Calculated properties

| compound | symmetry | case | functional | E_form [eV] |
|---|---|---|---|---|
| Ge7S2Se2Te3 | Cm, #8 | neutral Ge on the Te site (Ge_Te) (site 2 of 3), 56-atom cell, μi = μi(pure element) | DFT (PBEsol) | 1.3 |